{"formula": "Hf2SiGeO8", "sg": "P-1, no. 2", "xc": "TPSS", "remark": "doubtful: it includes the strain energy of another functional's geometry", "energy of mixing from Hf3GeO8 and Si3GeO8 in the C2/m structure [meV/atom]": 64.93}